Calculated properties

formula	symmetry	case	method	remark	result
sodium nickel cobalt oxide Na₂NiCoO₄	Imma, no. 74	(0 0 1) face	r²SCAN	-	E_surf 0.74 J/m²
rubidium mercury fluoride RbHgF₂	P1̄, no. 2	-	HSEsol	-	average volume per atom 21.8 Å³ per atom
lithium barium boride Li₅Ba₄B₃₀	P4/m, no. 83	-	GGA-PBEsol	-	density ρ 3.91 g/cm3; energy relative to the most stable decomposition products 15 meV atom⁻¹; density of states at the Fermi level 0.07 per eV per atom
SnGe₂O₅	P1̄, no. 2	-	r²SCAN+rVV10	-	average volume per atom 11.6 Å³ per atom
CuFeIn2O5	P-6m2	-	r²SCAN+U+rVV10	-	net magnetic moment μ 0.00 Bohr magnetons per atom
gallium germanide Ga₆Ge	R3̄m, no. 166	no spin	r²SCAN	-	average volume per atom 22.9 Å³ per atom
Cs₂Rb₆AuTl₆In₅	R3̄, no. 148	-	r²SCAN+rVV10	-	calculated lowest direct bandgap 0.65 eV
nickel scandium oxide Ni₂Sc₂O₅	Pbam, no. 55	-	r²SCAN+U	-	formation energy per atom -2.66 eV atom⁻¹
cobalt tin niobium oxide CoSnNbO₆	Pnc2, no. 30	-	r²SCAN+U+rVV10	-	largest site-resolved magnetic moment 3.03 μ_B; saturation magnetization 0.00 T; energy by which FM order is favored over the best competing order -12 meV per magnetic atom
Au2Ga2SiO4	P-1	no spin	r²SCAN	-	average volume per atom 15.2 Å³ per atom
HoMnPS	C2/m, no. 12	-	r²SCAN+rVV10	-	average volume per atom 20.9 Å³ per atom
Ag₂AlIO₆	Fm3̄m, no. 225	-	r²SCAN+rVV10	-	formation energy per atom -0.91 eV atom⁻¹
intermetallic W₃Pb	P4/mmm, no. 123	-	r²SCAN	-	net magnetic moment μ 0.00 Bohr magnetons per atom
Ba2FeCoZn2As4	P-4m2	-	r²SCAN	-	shear modulus 31 GPa; Young modulus 78 GPa
titanium iron germanide Ti₃Fe₄Ge	Im3̄m, no. 229	-	r²SCAN	-	density ρ 7.46 g/cm3; energy relative to the most stable decomposition products 141 meV atom⁻¹; cohesive energy 4.80 eV atom⁻¹; density of states at the Fermi level 0.08 per eV per atom
titanium tungsten oxide TiW₂O₇	Cmmm, no. 65	-	r²SCAN+U+rVV10	-	density ρ 6.97 g/cm3; energy relative to the most stable decomposition products 201 meV atom⁻¹; density of states at the Fermi level 0.10 per eV per atom
LaYGa2O6	C2/c	-	r²SCAN+rVV10	-	density ρ 5.57 g/cm3; energy relative to the most stable decomposition products 41 meV atom⁻¹; cohesive energy 6.20 eV atom⁻¹
tiemannite (mercury selenide)	-	(1 0 0) face	r²SCAN+rVV10	-	E_surf 0.25 J/m²
barium iridium oxide BaIr₂O₅	C2/m, no. 12	-	r²SCAN	-	calculated energy gap 0.00 eV
cobalt germanide Co₇Ge	Pm3̄, no. 200	-	r²SCAN	-	formation energy per atom 0.11 eV atom⁻¹
titanium vanadium oxide Ti₁₅VO₂₄	P1, no. 1	-	r²SCAN+U	the magnetic order is undecided	largest site-resolved magnetic moment 2.04 μ_B; saturation magnetization 0.00 T; energy by which FM order is favored over the best competing order -5 meV per magnetic atom
lithium mercury gallium sulfide LiHg₂GaS₄	I4̄, no. 82	(1 0 2) face	r²SCAN+rVV10	-	E_surf 0.52 J/m²
strontium yttrium tin nitride Sr₂YSnN₃	P2₁/m, no. 11	-	r²SCAN	-	calculated energy gap 0.99 eV
sodium zinc aluminum nitride NaZnAl₂N₃	P6₃/mmc, no. 194	-	r²SCAN	-	density ρ 3.51 g/cm3; energy relative to the most stable decomposition products 245 meV atom⁻¹; cohesive energy 4.19 eV atom⁻¹
zirconium niobium manganese silicide Zr₂Nb₆Mn₉Si₂	P6̄m2, no. 187	no spin	r²SCAN	-	density ρ 8.02 g/cm3; cohesive energy 4.71 eV atom⁻¹; density of states at the Fermi level 1.22 per eV per atom
intermetallic RuCuZn₂ (0 0 1)	Cmcm, no. 63	-	r²SCAN	-	work function 4.72 eV
tantalum palladium germanide TaPd₂Ge₃	Cmcm, no. 63	-	r²SCAN	-	average volume per atom 16.2 Å³ per atom
Al2NbVTe6	C2/m	-	r²SCAN+rVV10	the magnetic order is undecided	largest site-resolved magnetic moment 2.14 μ_B; saturation magnetization 0.08 T; absolute spin polarisation at the Fermi level 27 %; energy by which FM order is favored over the best competing order 3 meV per magnetic atom
lanthanum lutetium oxide La₃LuO₆	P2₁/c, no. 14	-	r²SCAN	-	formation energy per atom -3.67 eV atom⁻¹
Zr2AuIn2	P4/m	-	r²SCAN	-	net magnetic moment μ 0.00 Bohr magnetons per atom
hafnium palladium germanide HfPdGe	Pnma, no. 62	-	HSE06 with spin-orbit coupling	-	Weyl node separation (nodes closest to EF, HSE06) 0.00 Å⁻¹; log₁₀(ne/cm⁻³) at 300 K from HSE06 19.8
Li₄Mn₉Fe₂GeO₁₆	P4̄m2, no. 115	-	r²SCAN+U	-	density ρ 4.06 g/cm3; energy relative to the most stable decomposition products 44 meV atom⁻¹